Simulation summary

Ca2MnGaO5 (Ima2) | r2SCAN+U | resistivity times mean free path along worst axis 115 ×10⁻¹⁶ Ω m² | spin polarisation of current 100 %
La6Co3Ga (P21/m, No. 11) | DFT (r2SCAN) | resistivity times mean free path along worst axis 53.0 ×10⁻¹⁶ Ω m²
PtTe2 (Cmcm, No. 63) | r2SCAN+rVV10 | resistivity times mean free path along worst axis 72.8 ×10⁻¹⁶ Ω m²
Sc3ZrS4 (P2/c, No. 13) | DFT (r2SCAN) | resistivity times mean free path along worst axis 17.2 ×10⁻¹⁶ Ω m²
CaY2Zn2 (P4/mbm, No. 127) | DFT (r2SCAN) | resistivity times mean free path along worst axis 41.3 ×10⁻¹⁶ Ω m²
MgPdAu (P63/mmc, No. 194) | DFT (r2SCAN) | resistivity times mean free path along worst axis 15.0 ×10⁻¹⁶ Ω m²
NdMg5Ni (Cmcm, No. 63) | DFT (r2SCAN) | resistivity times mean free path along worst axis 40.2 ×10⁻¹⁶ Ω m²
Ag3SnI2F6 (C2/m, No. 12) | DFT (r2SCAN) | resistivity times mean free path along worst axis 92.2 ×10⁻¹⁶ Ω m² | spin polarisation of current -16 %
La8GeP3Te4 (R-3m) | r2SCAN+rVV10 | resistivity times mean free path along worst axis 36.2 ×10⁻¹⁶ Ω m²
HfPd2Zn3 (P4mm, No. 99) | DFT (r2SCAN) | resistivity times mean free path along worst axis 20.7 ×10⁻¹⁶ Ω m² | spin polarisation of current -14 %
CrRh3Pt12 (P4/mmm, No. 123) | DFT (r2SCAN) | resistivity times mean free path along worst axis 8.93 ×10⁻¹⁶ Ω m² | spin polarisation of current -23 %
Ba8As2P3 (Cmmm, No. 65) | r2SCAN+rVV10 | resistivity times mean free path along worst axis 173 ×10⁻¹⁶ Ω m² | spin polarisation of current 87 %
Y5RuRh2 (Pbam, No. 55) | DFT (r2SCAN) | resistivity times mean free path along worst axis 30.6 ×10⁻¹⁶ Ω m²
Nb4GaB2P (P-6m2, No. 187) | DFT (r2SCAN) | resistivity times mean free path along worst axis 47.1 ×10⁻¹⁶ Ω m²
Ca2CuAu3 (Fmmm, No. 69) | DFT (r2SCAN) | resistivity times mean free path along worst axis 23.9 ×10⁻¹⁶ Ω m²
MnPd6Sb2 (C2/m, No. 12) | DFT (r2SCAN) | resistivity times mean free path along worst axis 21.3 ×10⁻¹⁶ Ω m²
VCrB (Cmcm) | DFT (r2SCAN) | resistivity times mean free path along worst axis 60.6 ×10⁻¹⁶ Ω m²
CaPd5In2 (Immm) | DFT (r2SCAN) | resistivity times mean free path along worst axis 30.2 ×10⁻¹⁶ Ω m²
La2PS (R-3m, No. 166) | r2SCAN+rVV10 | resistivity times mean free path along worst axis 20.3 ×10⁻¹⁶ Ω m²
RuIr5B4 (C2/m) | DFT (r2SCAN) | resistivity times mean free path along worst axis 11.3 ×10⁻¹⁶ Ω m²
AgAl3 (Pmmn, No. 59) | DFT (r2SCAN) | resistivity times mean free path along worst axis 13.9 ×10⁻¹⁶ Ω m²
La4SnAs2Te (P2/m, No. 10) | r2SCAN+rVV10 | resistivity times mean free path along worst axis 92.7 ×10⁻¹⁶ Ω m²
LaPdPt2 (P4/mmm, No. 123) | DFT (r2SCAN) | resistivity times mean free path along worst axis 21.0 ×10⁻¹⁶ Ω m²
BiRh2Te3 (P-3m1, No. 164) | r2SCAN+rVV10 | resistivity times mean free path along worst axis 74.3 ×10⁻¹⁶ Ω m²